Calculated properties

* otherwise H-passivated Si(001)-2×1 surface with non-rebonded SB steps, reaction SiCl3* + H* → SiCl2* + HCl(g) (elimination from an adsorbed fragment; the group's Cl leaves with the other site's H) at two neighbouring atoms of a step's edge (Si-SiCl3 and Si-H), 4.73 nm² cell: r2SCAN+rVV10 R(Cl-H) in the transition-state geometry, new bond 1.42 Å, transition-state interatomic distance of the Si–Cl bond broken in the reaction 2.95 Å, transition-state interatomic distance of the Si–H bond broken in the reaction 1.91 Å, lower bound on the imaginary vibrational wavenumber of the transition state 316 1/cm
* uncovered InAs (110) crystal face, etch step HCl(g) → Cl (on 1 In) + H (on 1 As) (HCl splitting its H-Cl bond, starting over In and As), 1.57 nm² cell: r2SCAN+rVV10 chlorine–hydrogen separation in the transition state for the bond that breaks 1.48 Å